Computed values

PET-MAD-S 1.6 (machine-learned potential) gives Nb substituting for V (12-fold site) in V5Sb4 (I4/m) (1 in 15) a ΔE_sub of -0.28 eV.